PBEsol+DMFT run on MoCo2 in Immm, +3% biaxial strain in the (001) plane finished: largest lasting moment of a d shell in the paramagnet = 0.474 μB, largest instantaneous moment of a d shell = 1.783 μB, mass enhancement of the quasiparticles = 1.770